TaW2Mo (space group Imm2) was studied in AM05, where its density of states within about 0.2 eV of the Fermi level equals 0.373 states/eV per atom and its mean Fermi velocity equals 8.023 10⁵ m/s.
La4S2TeSeH4 (space group C2/m) (+0.75% biaxial strain in the (010) plane) was studied in DFT (r2SCAN), where its energy relative to the unstrained cell equals 1.046 meV/atom and its mean in-plane stress, positive in tension equals 1.118 GPa.
LuLaSi2O7 (space group C2) was studied in AM05 (remark: doubtful: it includes the strain energy of another functional's geometry), where its formation energy equals -3.30 eV per atom.
LiHfSc2 (space group P4/mmm) was studied in MACE-MPA-0 (machine-learned potential) (remark: without LO-TO splitting), where its highest zone-center phonon frequency equals 271 cm⁻¹.
MgCdSTe (space group Pmm2) was studied in hybrid DFT (HSE06), where its lowest optical phonon at the zone centre (negative if imaginary) equals 55.99 cm⁻¹.
Within EAM (force field), Ag2AuNi (space group R3m) (remark: without LO-TO splitting) is found to have a highest zone-center phonon frequency of 210 cm⁻¹.
Sc2HfCu (space group P4/mmm) was studied in DFT (r2SCAN), where its density of states within about 0.2 eV of the Fermi level equals 1.021 states/eV per atom, its mean Fermi velocity equals 2.797 10⁵ m/s, its Drude plasma energy (mean over directions) equals 3.835 eV, its Drude plasma energy (in the basal plane) equals 4.190 eV, its Drude plasma energy (along c) equals 3.000 eV and its resistivity times mean free path, ρλ (mean over directions) equals 11.58 10⁻¹⁶ Ω m².
Within PET-OMat-S+D3(BJ) (machine-learned potential), ScI3 (space group R-3) (biaxial ε_∥ = +3%, (0001) plane) is found to have a volume of 38.9 Å³ per atom.
ZnNaSb (space group P-6m2) was studied in TASK, where its calculated band gap equals 1.06 eV.
PtNiBa4 (space group P2/m) was studied in DFT-PBEsol, where its calculated band gap equals 0.00 eV.
AgY2Cd (space group P4/mmm) (biaxial ε_∥ = +1.2%, (001) plane) was studied in DFT-PBEsol, where its calculated band gap equals 0.00 eV.
Within DFT-PBEsol, CdZnBa (space group C2/m) (at the lattice parameters of BaZnIn) is found to have a calculated band gap of 0.00 eV.
HgMgS2 (space group Pmn2_1) was studied in hybrid DFT (HSE06), where its lowest optical phonon at the zone centre (negative if imaginary) equals 19.35 cm⁻¹.
ZrSi3C4 (space group P-4m2) was studied in GFN1-xTB (tight binding) (remark: doubtful: the cell is unstable against strain in DFT), where its elastic constant C11 equals 346.9 GPa, its elastic constant C12 equals 62.06 GPa, its elastic constant C13 equals 124.2 GPa, its elastic constant C33 equals 236.2 GPa and its elastic constant C44 equals -4.91 GPa.
AlB2N3 (space group Cm) (at 16 GPa) was studied in hybrid DFT (HSE06), where its calculated smallest direct gap equals 4.519 eV.
RuSc2Mg (space group P4/mmm) (at the lattice parameters of MgSc2Zr) was studied in MACE-MPA-0 (machine-learned potential) (remark: without LO-TO splitting), where its highest zone-center phonon frequency equals 231 cm⁻¹.